Simulation summary

According to harmonic transition-state theory on optB88-vdW//rev-vdW-DF2, the reaction Ir(Me-amd)(CO)* → Ir(CO)* + Me-amd* on Al/Ir-terminated IrAl(110) (Me-amd: N,N'-dimethylacetamidinate) (remark: the same calculation in rev-vdW-DF2 missed its lab check on barriers) has a log₁₀ of the forward rate constant kf (s⁻¹) at 200 °C of 8.0, a log₁₀ of the forward rate constant kf (s⁻¹) at 300 °C of 8.9, a log₁₀ of the forward rate constant kf (s⁻¹) at 400 °C of 9.5 and a log10 of the reverse rate constant in s⁻¹ at 300 °C, per site at unit coverages of 12.0.
At the transition-state theory on HSE06-D3(BJ)//r²SCAN+rVV10 level, the reaction Mo(CO)6 → Mo(CO)5* + CO on dehydrated amorphous SiO2 with 1.4 free OH groups per nm² and strained, exposed Si atoms (surface cell area 1.45 nm², p = 10 Pa) (remark: not checked against measurements; one patch of a glass that a learned potential made; the slab has a lower form) shows an Ea for desorption of the gaseous product (Arrhenius, 250 °C) of 0.26 eV and a log10 k in s⁻¹ for the product desorption step at 250 °C of 12.6.